Simulation summary

## MgZnO2 (space group Pmc21), substitutional Be impurity at the Mg site (BeMg), ordered phase of the alloy
HSE06 results
remark: this charge state isn't settled
minimum Be–O interatomic distance in charge state +2: 1.59 angstrom
off-center displacement of Be (charge state +2): 0.29 angstrom
minimum Be–O interatomic distance in charge state 0: 1.70 angstrom
off-center displacement of Be (charge state 0): 0.04 angstrom